DFT results

ε-Fe2N-type W$_2$C, neutral missing tungsten atom, supercell of 27 atoms by r²SCAN => density of states within about 0.4 eV of the Fermi energy 0.450 states/eV per atom
monoclinic HfSSe [Cm], two-dimensional crystal, 2L by rev-vdW-DF2 => CBM depth below vacuum 5.28 eV
WSeS, sheet by HSE06@PBE (remark: doubtful) => CBM depth below vacuum 3.29 eV
trigonal ordered Si$_{0.5}$Ge$_{0.25}$Sn$_{0.25}$(11$\bar{2}$0) slab [P3m1], 6.2 Å layer with hydrogen surface passivation by r²SCAN => ionization potential 5.22 eV
Al$_2$Cu, slab cut parallel to the (110) plane, thickness ≈ 12 Å, Pt substituted for the outermost Al by GGA-PBEsol => density of states within about 0.2 eV of the Fermi energy 0.318 states/eV per atom
monoclinic GeAs [C2/m], sheet, 2 layers by rev-vdW-DF2 => CBM depth below vacuum 4.28 eV
Sb2STe2 [R3m], sheet, 3 layers by PBE+D3(BJ) => cleavage energy 0.59 J/m^2
trigonal InGa$_3$Al$_2$N$_6$ [P3m1], neutral hydrogen interstitial, 36-atom supercell, referenced to the pure elements by GGA-PBE => ΔE$_f$ 1.50 eV
trigonal ordered Ga$_{0.75}$Al$_{0.25}$N [P3m1] by HSE06@PBE => calculated band gap 3.39 eV; vs expt.: Ga0.75Al0.25N (alloy, amorphous): optical gap 4.1 eV (film, from transmission cutoff near 300 nm, UV-visible transmission)
orthorhombic Cd$_2$ZnSTe$_2$(010) slab [Imm2], 8.6 Å slab by LDA => CBM depth below vacuum 4.39 eV
ZrTi4N5 [Immm], (001) surface, 22.8 Å film by optB88-vdW => density of states within about 0.2 eV of the Fermi energy 0.456 states/eV per atom
trigonal TiNi$_3$Al$_2$ [P$\bar{3}$m1] by MEAM (force field) => atomic volume 12.2 Å³ per atom
monoclinic MnZnS$_2$ [Cm], neutral zinc-on-manganese antisite defect, supercell of 32 atoms by GGA-PBE => average outward displacement of the defect's nearest neighbors -0.022 Å, largest displacement of a host atom 0.040 Å
trigonal ordered GaSe$_{0.5}$S$_{0.5}$ [P$\bar{3}$m1], neutral lithium interstitial, supercell of 48 atoms by PBE+D3(BJ) => largest displacement of a host atom 0.090 Å
wurtzite CdS [P63mc], Bi substituting for S, 1 in 18 by PBE+D3(BJ) => net magnetic moment of the simulation cell (spin only) 0.999 μ_B, maximum site-projected spin moment 0.451 μ_B
CaCl2-type CaBr$_2$(001) slab [Pnnm], 10.8 Å slab by GGA-PBEsol => CBM depth below vacuum 2.08 eV